Computed values

dehydrated a-SiO2 (1.4 free OH nm⁻², strained and exposed Si), reaction O-H* + Hf(NMe2)4 → O-Hf(NMe2)3* + HNMe2 (Hf(NMe2)4 = tetrakis(dimethylamido)hafnium) at a full inhibitor layer of butanethiol (bound by BuSH → C4H9S* + H*; 0.7 per nm²), 1.45 nm² surface unit cell, gas-phase pressure of 10 Pa by transition-state theory on optB88-vdW//r²SCAN+rVV10 (remark: not checked against measurements; from a constrained structure, not a true saddle; one patch of a glass that a learned potential made; the slab has a lower form; with estimated vibrations) -> log10 of the net rate per site in s⁻¹, ignoring competing reactions (150 °C) 1.7, log10 of the net rate per site in s⁻¹, ignoring competing reactions (250 °C) 3.1, log10 of the net rate per site in s⁻¹, ignoring competing reactions (350 °C) 1.5